Computed values

When O_i near the SiO2/4H-SiC interface on the polar c-plane faces (0.6 Å into the amorphous SiO2 from interface 2, the C face, (000-1), of 4H-SiC against SiO2, bonded to 1 C + 2 Si at charge +2, bonded to 2 Si at charge -2) is calculated with TASK (remark: one site in one model; a metastable level in HSE06; the same calculation in HSE06 missed its lab check), the transition level above valence band of 4H-SiC (0/-1) is 2.50 eV and the transition level above valence band of 4H-SiC (-1/-2) is 2.38 eV.